As2S2Te (R-3m) was studied in r2SCAN+rVV10, where its computed band gap equals 0.69 eV.
Within r2SCAN, rock-salt VN (Fm-3m) is found to have a computed band gap of 0.00 eV. Measurements on VN (Fm-3m) find a band gap of 0 eV (NaCl type, a metal, no gap).